First-principles data

ordered Cs$_{0.5}$Rb$_{0.5}$Hg$_2$As (Pmm2, orthorhombic)
functional: PBEsol0
remark: doubtful
calculated minimum direct band gap: 0.419 eV